Q: What does r2SCAN meta-GGA give for the (103) face of tetragonal Si2BSb (space group I-42d, tetragonal)?
A: The work function is 4.65 eV.

Q: What does r²SCAN+rVV10 give for NaInSn2 (space group P212121)?
A: The density is 5.28 g/cm³, the signed distance to the hull of all other phases (positive above) is 5 meV atom⁻¹ and the cohesive energy of the solid is 2.89 eV/atom.

Task: estimate the r²SCAN+rVV10 result for the (210) face of cubic HfZrTc2 (space group Fm-3m, cubic).
Answer: work function 3.98 eV

Task: estimate the r2SCAN meta-GGA result for orthorhombic CaSn2O5 (space group Cmcm, orthorhombic).
Answer: elongation of the equilibrium morphology 1.04, degree of flatness of the equilibrium particle shape 1.5, relative area of the most exposed facet family in the Wulff construction 51 %, weighted surface energy γ̄ (Wulff shape) 0.93 J/m^2, nanoparticle formation energy (size 5 nm) -2.053 eV/atom and Wulff crystal sphericity 0.869

Q: What does r²SCAN+rVV10 give for the (001) face of monoclinic Ag3SnTe3 (space group P2_1/c, monoclinic)?
A: The surface energy γ is 0.18 J/m^2.

Q: What does HSE06 hybrid DFT give for tetragonal AgCdInS3 (space group I-42d, tetragonal)?
A: The calculated band gap is 1.61 eV.

Task: estimate the r²SCAN+rVV10 result for hexagonal Mg4Pt2GaSi (space group P-6m2, hexagonal).
Answer: magnetic moment 0.00 μ_B/atom

Task: estimate the r2SCAN meta-GGA result for orthorhombic Cu3InO6 (space group Cmmm, orthorhombic).
Answer: density 6.43 g/cm³, signed distance to the hull of all other phases (positive above) 40 meV atom⁻¹ and cohesive energy of the solid 4.00 eV/atom

Q: What does evGW0 from r²SCAN give for AgTaO3 (space group R-3c)?
A: The minimum vertical QP gap in eigenvalue-only self-consistent GW with fixed W (evGW0) is 4.09 eV.

Q: What does r2SCAN meta-GGA give for triclinic TeSe (space group P1, triclinic)?
A: The Eb (hydrogenic donor) is 10.4 meV, the donor Bohr radius is 43.4 Å and the static dielectric constant for point-charge screening is 16.0.

Q: What does r2SCAN meta-GGA give for orthorhombic Mn5Pd (space group Cmmm, orthorhombic)?
A: The largest local moment is 3.85 μB, the magnetic polarization J is 0.00 T, the absolute spin polarisation at the Fermi level is 0.00 % and the lowest energy among non-FM spin configurations, referenced to FM is -211 meV per magnetic atom.

Q: What does r2SCAN meta-GGA give for tetragonal Sc3MgRu2 (space group P4/mmm, tetragonal)?
A: The bulk modulus B is 86 GPa.

Task: estimate the r2SCAN meta-GGA result for the (102) face of tetragonal CuAgAu2 (space group P4/mmm, tetragonal).
Answer: work function 4.85 eV

Q: What does r2SCAN meta-GGA give for orthorhombic Ta2Nb3B6 (space group Cmmm, orthorhombic)?
A: The G is 221 GPa and the elastic modulus is 529 GPa.

Q: What does r2SCAN meta-GGA give for the (110) face of orthorhombic PrNiSi2 (space group Cmcm, orthorhombic) (spin polarisation off)?
A: The work function is 2.90 eV.

Q: What does r2SCAN meta-GGA give for TlAg11V12F72 (space group C2/m)?
A: The density is 4.07 g/cm³, the signed distance to the hull of all other phases (positive above) is 12 meV atom⁻¹ and the cohesive energy of the solid is 4.16 eV/atom.